{"compound": "an O vacancy with Mg in place of Hf beside it near the interface of amorphous HfO2 on amorphous In2O3", "system": "0.6 Å into the amorphous In2O3 from interface 1", "method": "DFT-r2SCAN", "remark": "one site in one model; a metastable level in HSE06; the glass itself may hold the carrier; a nearby site is lower; a lower state of another sort isn't counted; the same calculation in HSE06 missed its lab check", "thermodynamic transition level ε(+1/0) relative to the valence band maximum of amorphous In2O3 [eV]": 0.49}
{"compound": "a-InGaZnO4 terminated by OH at an areal density of 6.9 nm⁻²", "system": "band of the symmetric N-C stretch of CH2 bonded to C and N (mixed with the C-C stretch of CH3 bonded to C; rock of CH3 bonded to C; the higher in wavenumber of 2 such; one mode per cell) at the reacting site before the step O-H* + O-SiH2(NEt2)* → (O)2SiH2* + HNEt2 (earlier: SiH2(NEt2)2 binds at O-H and loses NEt2 as HNEt2), slab model with a cell area of 1.2 nm²", "method": "rev-vdW-DF2", "remark": "one small patch, and a learned potential made the glass", "mean internuclear distance r of the bonds taking part in the stretch [angstrom]": 1.478}